First-principles data

C10H10Cl2N2O4 (P21/c) | r²SCAN+rVV10 | theoretical E_gap: 3.37 eV